Calculated properties

crystal  space group  theory  remark  result
thallium indium fluoride (Tl3InF6)  Fm-3m  DFT-HSE06  -  computed least direct gap 3.68 eV; computed band gap with spin-orbit coupling 3.43 eV; computed least direct gap with spin-orbit coupling 3.46 eV
Na2MnTiF8  Cmmm  r²SCAN+U  -  computed least direct gap 1.73 eV
C22H28CoN2O10  P-1  DFT-HSE06  -  computed least direct gap 3.22 eV
Tl3AgS2  C2/m  DFT-HSE06  -  computed least direct gap 1.62 eV; computed band gap with spin-orbit coupling 1.12 eV; computed least direct gap with spin-orbit coupling 1.51 eV
rubidium silver magnesium sulfide (RbAgMgS2)  Cmme  DFT-HSE06  -  computed least direct gap 3.20 eV; computed band gap with spin-orbit coupling 3.18 eV
copper nickel fluoride (Cu2NiF6)  C2/c  DFT-HSE06  -  computed least direct gap 4.38 eV
GaNaSeS  Cc  DFT-HSE06  -  computed least direct gap 3.28 eV; computed band gap with spin-orbit coupling 3.26 eV
TlPd2S3  P-3m1  DFT-HSE06  -  computed least direct gap 1.11 eV; computed band gap with spin-orbit coupling 1.05 eV; computed least direct gap with spin-orbit coupling 1.06 eV
silver mercury selenide (AgHgSe)  C2/m  DFT-HSE06  -  computed least direct gap 1.69 eV; computed band gap with spin-orbit coupling 1.13 eV; computed least direct gap with spin-orbit coupling 1.66 eV
NaSeO2Cl  P21/m  DFT-HSE06  -  computed least direct gap 3.66 eV; computed band gap with spin-orbit coupling 3.51 eV
gadolinium yttrium copper oxide (GdYCu2O4)  P-3m1  DFT-HSE06  -  computed least direct gap 4.04 eV
MgIn2Po4  I-42m  DFT-HSE06  -  computed least direct gap 0.50 eV; computed band gap with spin-orbit coupling 0.00 eV
potassium sodium silver chloride (KNa2AgCl4)  Cmcm  DFT-HSE06  -  computed least direct gap 4.67 eV; computed band gap with spin-orbit coupling 4.62 eV
cesium holmium erbium sulfide (Cs3HoEr2S6)  C2/m  r²SCAN+rVV10  4f levels left out  computed least direct gap 2.75 eV
ordered RbSnSb0.5As0.5  P3m1  r²SCAN+rVV10  -  computed least direct gap 0.49 eV; computed band gap with spin-orbit coupling 0.30 eV
KAuSe2O8  C2/m  DFT-HSE06  -  computed least direct gap 3.18 eV; computed band gap with spin-orbit coupling 3.26 eV; computed least direct gap with spin-orbit coupling 3.26 eV